Simulation summary

Calculations on a nearest-neighbor Hf$_{\mathrm{Al}}$–Va$_{\mathrm{N}}$ pair in wurtzite aluminum nitride (charge -1, spin 1/2, about C1 symmetry, nucleus: N with 4 Al at 1.87 to 1.96 Å, 3.53 Å from the atom with the most spin, mean of 2 alike) with r2SCAN on HSE06 geometries (remark: in a test radical the isotropic part was over 25% off the all-electron value) yield a ¹⁴N isotropic hyperfine coupling constant of 26.9 MHz and an axial part b of the ¹⁴N hyperfine interaction (A∥ = a$_{iso}$ + 2b) of 2.67 MHz.
Calculations on Al on Ga's site next to B on Ga's site in wurtzite GaN (P63mc) (charge +1, spin 1/2, about Cs symmetry, nucleus: N with 1 Al at 1.89 Å and 2 Ga at 1.94 Å, with the most spin) with DD-PBE0 on HSE06 geometries yield a ¹⁴N isotropic hyperfine coupling constant of 26.1 MHz, an axial part b of the ¹⁴N hyperfine interaction (A∥ = a$_{iso}$ + 2b) of 36.4 MHz, a ¹⁴N nuclear quadrupole coupling constant of 4.72 MHz and an integrated spin magnetization in the atom's Voronoi volume of 0.789 electrons.